Computed values

Ba2CrSe4 in Pnma by r2SCAN+rVV10 -> volume 29.3 Å³ per atom
GaRh₄Fe₃ in P4/mmm, tetragonal by r2SCAN -> volume 13.4 Å³ per atom